Simulation summary

- KPbVO4 (Pnma): r2SCAN meta-GGA density 5.32 g/cm3, energy above the convex hull of competing phases -16 meV per atom, cohesive energy E_c 5.05 eV atom⁻¹
- Na2AgI4 (Cm): r2SCAN meta-GGA density 4.32 g/cm3, energy above the convex hull of competing phases 20 meV per atom, cohesive energy E_c 2.35 eV atom⁻¹
- LiLu2NbO6 (Pmn21): r2SCAN meta-GGA density 7.11 g/cm3, energy above the convex hull of competing phases 25 meV per atom, cohesive energy E_c 6.70 eV atom⁻¹
- Hf3Ta2Ge3C (C2/m): r2SCAN meta-GGA density 12.94 g/cm3, energy above the convex hull of competing phases 62 meV per atom, cohesive energy E_c 6.78 eV atom⁻¹, total density of states (TDOS) at E_F 0.22 per eV per atom
- Bi(OH)F2 (P21/m): r2SCAN+rVV10 density 7.31 g/cm3, cohesive energy E_c 3.89 eV atom⁻¹
- Tl2Cd2Te3 (Pnnm): r2SCAN meta-GGA density 6.97 g/cm3, cohesive energy E_c 2.33 eV atom⁻¹
- La3SbO4(OH) (R3m): r2SCAN+rVV10 density 5.97 g/cm3, energy above the convex hull of competing phases 27 meV per atom, cohesive energy E_c 6.18 eV atom⁻¹
- Rb4Fe3Cl12 (R-3m): r2SCAN+U+rVV10 density 3.16 g/cm3, energy above the convex hull of competing phases 0 meV per atom
- KFeF4 (potassium tetrafluoroferrate(III)) (R3m): r2SCAN meta-GGA density 3.35 g/cm3, energy above the convex hull of competing phases 35 meV per atom, cohesive energy E_c 4.30 eV atom⁻¹
- NaMnPd2O6 (C2/m): r2SCAN+U density 4.82 g/cm3
- CaZn9O10 (Cm): r2SCAN meta-GGA density 5.34 g/cm3, cohesive energy E_c 3.96 eV atom⁻¹
- Na2CuGaP2 (Ibam): r2SCAN+rVV10 density 3.73 g/cm3, cohesive energy E_c 3.20 eV atom⁻¹